r²SCAN+rVV10 predicts that P_1 on monolayer MoTe$_{2}$ (remark: not checked against measurements) has an E$_{b}$ of the adatom relative to the free atom (negative = bound) of -0.686 eV. HSE06 gives Au on Zn's site in wurtzite ZnO in P63mc (net spin 0 μB at charge +1 and 1 μB at charge 0) (remark: a lower electronic state was found; such values missed their lab check) a Franck–Condon energy E$_{FC}$ in final charge state +1, from the ground-state geometry of initial charge state 0 of 1.10 eV and a Franck–Condon energy E$_{FC}$ in final charge state 0, from the ground-state geometry of initial charge state +1 of 1.97 eV. HSE06 ΔSCF on r²SCAN+rVV10 geometries predicts that a surface Mg atom (bonded to 5 O; 2.2 Å below the adsorbate-free surface's top heavy atom) beside intact adsorbed SiHCl3 on clean MgO(100) (coverage 0.71 per nm²) (remark: its lab check passed, but had no case like this; its calibration, in a metal, may not carry over; a bond of the surface opens) has a Mg 2p3/2 core-level binding energy (CLBE, from the surface's pre-adsorption vacuum level, aligned to one measured peak) of 53.63 eV. r2SCAN gives AlSb in F-43m (in tension along [110], other stresses relaxed) a σ$_{true}$ (tension, ε = 15%) of 9.00 GPa, a σ$_{true}$ (tension, ε = 17.5%) of 9.82 GPa, a σ$_{true}$ (tension, ε = 20%) of 10.5 GPa, a σ$_{true}$ (tension, ε = 22.5%) of 10.8 GPa, a σ$_{true}$ (tension, ε = 25%) of 10.8 GPa and a σ$_{true}$ (tension, ε = 27.5%) of 10.7 GPa. r²SCAN+rVV10 predicts that initially bare tetragonal SrTiO3(001), TiO2-ended, after replacing 14.9 O per nm² by S (1.21 nm² cell) (remark: a rebuilt layer, which a real surface needn't reach) has a q_Sr from Bader analysis before modification, averaged over surface Sr that will bond to 4 added S of 1.62 e, a mean atoms-in-molecules (AIM) Bader charge after the modification for surface Sr having 4 added S in its coordination shell of 1.60 e, an initial mean bond distance to back-bonded O neighbours, intact bonds, for surface Sr that takes up 4 added S of 2.712 Å and an average backbond length to O after the modification for surface Sr bound to 4 of the added S (intact backbonds only) of 2.719 Å. HSE06 ΔSCF on r²SCAN+rVV10 geometries gives a surface In atom (bonded to 5 O, and to O of the adsorbate; 1.0 Å below the adsorbate-free surface's top heavy atom; one of 3 alike) beside reacted H2O2 (split into HO2 (on In) and H (on O)) on C-type (bixbyite) In$_{2}$O$_{3}$(111) without adsorbates (coverage 0.56 per nm²) (remark: its calibration, in a metal, may not carry over; other products may be lower) an In 3d5/2 core-level binding energy (CLBE, from the surface's pre-adsorption vacuum level, aligned to one measured peak) of 449.62 eV. PBE0-D3(BJ)/SMD//B3LYP-D4 predicts that the splitting in aqueous solution, by the F⁻ anion with the NH$_{4}$⁺ cation, of the Si–N bond in the Si(NHSiH$_{3}$)$_{2}$(NH$_{2}$)-NHSiH$_{3}$ cluster used to model silicon nitride (3 further explicit waters, etchant at 1 mol/L, its parts already together, associative path) (remark: this method missed its lab check) has a Gibbs free energy of the reactant complex relative to the separated reactants at 25 °C of 20.8 kJ mol⁻¹, a Gibbs free energy change at 25 °C from the separated reactants to transition state 1 (Si-F bond-forming step) of 51.4 kJ mol⁻¹, a free energy of intermediate 1 (adduct) at 25 °C with respect to the separated reactants of -5.7 kJ mol⁻¹, a relative Gibbs energy of the adduct INT2 (25 °C, separated reactants as zero) of 36.5 kJ mol⁻¹, a free energy of the H-transfer transition state TS3 relative to the isolated reactants at 25 °C of 41.6 kJ mol⁻¹ and a ΔG(separated reactants → adduct IM3) at 25 °C of 22.4 kJ mol⁻¹. r²SCAN ΔSCF on r²SCAN+rVV10 geometries gives an N atom (bonded to 2 C and Sn; one of 3 alike) of intact adsorbed Sn(NMe2)4 on F-terminated Si(100)-(2×1) (one F per dimer atom) (coverage 0.85 per nm²) (remark: not checked against measurements; at best metastable, as a reacted form is lower) a N 1s binding energy shift with respect to N bound to 2 C and one Sn in gas-phase TDMASn of 1.06 eV, a N 1s XPS binding energy shift due to initial-state effects, relative to N attached to 2 C and Sn in tetrakis(dimethylamino)tin (TDMASn) vapor of 2.16 eV and a relaxation contribution to the N 1s BE shift relative to N bonded to 2 C and Sn in the free Sn(NMe2)4 molecule of -1.10 eV. one-shot HSE06 on r²SCAN+rVV10 orbitals and geometries gives a free-standing (110) slab of tetragonal (P42/nmc) ZrO$_{2}$ with 2 cation layers (indexed on a 3.6 × 3.6 × 5.2 Å cell, in-plane lattice relaxed, with areas as cut, bare) (remark: not checked against measurements) an E(parent bulk) − E(monoclinic P21/c bulk) of 96.6 meV per cation. r²SCAN+rVV10 predicts that initially bare α-quartz SiO2(0001), closed by siloxane bridges, after replacing 7.0 O per nm² by S (1.44 nm² cell) (remark: from a provisional projection) has a ⟨ICOHP⟩ of intact Si–O back bonds, before modification, surface Si sites taking up 1 added S of -9.09 eV and a mean ICOHP of remaining silicon–oxygen back bonds after the modification at surface Si attached to 1 added S of -8.82 eV. r²SCAN+rVV10 predicts that the reaction La-O + NH3 → La-NH2 + H-O of one molecule with one La-O bond in non-crystalline La$_{2}$Hf$_{2}$O$_{7}$ (mean over 3 typical bonds) (remark: this method missed its lab check on reaction energies; a learned potential made the glass; the search is unsure in glasses with a metal; at some sites the attacked bond doesn't fully break; at some sites it includes a lasting rearrangement of the glass; at some sites the energy may include a settling of the glass) has an energy change on reaction, starting from the free gas and the gas-free glass (negative when favoured) of 1.09 eV. ωB97M-V/C-PCM//B3LYP-D4 gives Ge–Si scission in SiGe by F⁻(aq) with NH$_{4}$⁺(aq) (cluster model: GeH$_{3}$-SiH$_{3}$) (3 further explicit waters, etchant at 1 mol/L, its parts already together, direct path with no adduct) (remark: this method missed its lab check; in ωB97M-V/SMD it lies below a neighboring minimum, so is no barrier from that side) a free energy of the H-transfer transition state TS3 relative to the isolated reactants at 25 °C of 152.7 kJ mol⁻¹.